DFT results

bixbyite In2O3, Mg on the In site (Mg_In), on the In site with 6 O neighbours at a mean 2.19 Å, net spin 2 μB at charge +1 and 1 μB at charge 0
functional: DD-r²SCAN
remark: the same atoms are lower as another defect; the host also self-traps holes; from an extrapolated curve; such barriers missed their lab check, and real ones can be far lower
classical barrier to hole trapping by the defect in charge state 0, from configuration-coordinate curves: 0.00 eV
Marcus barrier height for hole trapping at the defect with charge 0: 0.02 eV

4H-SiC (P6_3mc, #186), Tc on the Si site (Tc_Si), 4H polytype, charge 0, spin 1/2, on the quasi-cubic site of Si, about C1 symmetry, nucleus: Si with 4 C at 1.88 to 1.89 Å, 3.09 Å from the atom with the most spin, mean of 2 alike
functional: DD-PBE0 on HSE06 geometries
∫(ρ↑ − ρ↓) dV over the atom's Voronoi cell: 0.017 electrons